{"formula": "rhombohedral ordered Hg0.5Cd0.5Te", "sg": "R3m, rhombohedral", "case": "temperature: 300, bands: hse06, doping: 20", "xc": "Boltzmann transport at a constant relaxation time (r²SCAN's bands fitted to HSE06's, with spin-orbit coupling)", "p-type power factor maximised over carrier concentration at room temperature for a 10 fs scattering time [μW/(cm K²)]": 4.9, "(S²σ)_max for hole doping along the highest-PF axis (CRTA, τ = 10 fs, T = 300 K) [μW/(cm K²)]": 5.0, "p-type PF_best/PF_worst at room temperature and the optimal doping for the best axis": 1.1}
{"formula": "monoclinic ordered Sn0.75Ge0.25", "sg": "P2/c, monoclinic", "case": "temperature: 300, bands: hse06, doping: 20", "xc": "Boltzmann transport at a constant relaxation time (r²SCAN's bands fitted to HSE06's, with spin-orbit coupling)", "p-type power factor maximised over carrier concentration at room temperature for a 10 fs scattering time [μW/(cm K²)]": 3.2, "(S²σ)_max for hole doping along the highest-PF axis (CRTA, τ = 10 fs, T = 300 K) [μW/(cm K²)]": 13.9, "p-type PF_best/PF_worst at room temperature and the optimal doping for the best axis": 8.2}
{"formula": "rhombohedral ordered Hg0.5Cd0.5Te0.5Se0.5", "sg": "R3m, rhombohedral", "case": "temperature: 300, bands: hse06, doping: 20", "xc": "Boltzmann transport at a constant relaxation time (r²SCAN's bands fitted to HSE06's, with spin-orbit coupling)", "p-type power factor maximised over carrier concentration at room temperature for a 10 fs scattering time [μW/(cm K²)]": 3.2, "(S²σ)_max for hole doping along the highest-PF axis (CRTA, τ = 10 fs, T = 300 K) [μW/(cm K²)]": 4.6, "p-type PF_best/PF_worst at room temperature and the optimal doping for the best axis": 17.3}